| formula | system | theory | remark | result |
|---|---|---|---|---|
| amorphous Ga-Zn mixed oxide with a molar Ga-to-Zn ratio of 1:5 | O atom (bonded to 1 Ga and 3 Zn; 3.11 Å from the defect) at interstitial H (charge -1; as a hydroxyl; nearest metals Zn at 2.4 Å, Zn at 2.5 Å, Zn at 2.5 Å, Zn at 2.8 Å and Zn at 3.1 Å) | HSE06 on r²SCAN geometries | such values missed their lab check; a learned potential made the glass; it may ionize in a larger cell; metals trap two of the electrons, and in HSE06 such forms are almost never as stable as charge +1; the sign means little, as η is near 1 | quadrupole coupling C_Q of ¹⁷O -1.78 MHz |
| a-InGaZnO (In:Ga:Zn = 10:1:1) | O atom (bonded to 2 In and 1 Ga at 1.88 to 2.25 Å), defect-free, melt-quenched sample 6 | LAK on r²SCAN geometries | such values missed their lab check; a learned potential made the glass | quadrupole coupling C_Q of ¹⁷O 4.27 MHz |
| amorphous Ga2O3 | O atom (bonded to 3 Ga; 3.82 Å from the defect) at an O vacancy (charge 0; the missing O was bonded to 4 Ga; nearest metals Ga at 1.2 Å, Ga at 1.7 Å, Ga at 2.2 Å, Ga at 2.5 Å and Ga at 3.5 Å) | LAK on r²SCAN geometries | such values missed their lab check; a learned potential made the glass | quadrupole coupling C_Q of ¹⁷O 4.59 MHz |
| glassy In2O3 | O atom (bonded to 4 In; 2.85 Å from the defect) at interstitial H (charge -1; as a hydroxyl; nearest metals In at 2.6 Å, In at 2.7 Å, In at 2.7 Å, In at 2.7 Å and In at 2.9 Å) | r2SCAN | such values missed their lab check; a learned potential made the glass; it may ionize in a larger cell; metals trap two of the electrons, and in HSE06 such forms are almost never as stable as charge +1 | quadrupole coupling C_Q of ¹⁷O 1.32 MHz; field-gradient asymmetry η 0.58 |